Zn<sub>6</sub>SSe<sub>2</sub>Te<sub>3</sub> [Aem2]; PBEsol; bulk modulus 58 GPa
KNa<sub>2</sub>AsO<sub>4</sub> [I-42m]; PBEsol; bulk modulus 44 GPa
Sc<sub>3</sub>Ga [Pm-3m]; MACE-MPA-0 (machine-learned potential); bulk modulus 66 GPa
Nb<sub>3</sub>Ni<sub>4</sub> [I4/mmm]; MACE-MPA-0 (machine-learned potential); bulk modulus 159 GPa
Co<sub>2</sub>NiSi<sub>2</sub> [R3m]; PET-OMat-S (machine-learned potential); bulk modulus 195 GPa
TiZrSnSe6 [P312]; r²SCAN+rVV10; bulk modulus 33 GPa
RbCuC2 [P42/mmc]; PBEsol; bulk modulus 31 GPa
MnCo<sub>2</sub>Cu<sub>4</sub>Pt [Fmm2]; MACE-MPA-0 (machine-learned potential); bulk modulus 148 GPa
SrLiP [P6<sub>3</sub>/mmc], on the lattice of SrLiAs; WC; bulk modulus 36 GPa
BeHgZn8Se6Te4 [C2]; PET-OMat-S (machine-learned potential); bulk modulus 49 GPa
Zr<sub>4</sub>FeCu<sub>3</sub> [P4/mmm]; PBEsol; bulk modulus 136 GPa
CoCu<sub>2</sub>In<sub>3</sub> [P-3m1]; r2SCAN; bulk modulus 115 GPa
VFeCoGa [P4222]; MACE-MPA-0 (machine-learned potential); bulk modulus 195 GPa
BaPdBi<sub>2</sub> [Cmcm]; PET-MAD-S 1.6 (machine-learned potential); bulk modulus 51 GPa
Ti<sub>2</sub>AuAl [I4/mmm]; MACE-MPA-0 (machine-learned potential); bulk modulus 140 GPa
MgErNi4 [F-43m]; PET-OMat-S (machine-learned potential); bulk modulus 129 GPa